Simulation summary

Task: estimate the HSE06 on r²SCAN geometries result for a Zn atom (bonded to 4 O and 1 H; to 4 O without the defect; 2.20 Å from the defect) at interstitial H (charge -1; as H on metal; nearest metals Zn at 1.6 Å, Zn at 2.2 Å, Zn at 2.4 Å, Zn at 2.8 Å and Ga at 2.8 Å) in a-Ga-Zn-O (cation ratio Ga:Zn = 1:1) (remark: such values missed their lab check; a learned potential made the glass; usually not the lowest form at this charge; includes a lasting rearrangement of the glass).
Answer: ⁶⁷Zn quadrupolar coupling constant C_Q -36.1 MHz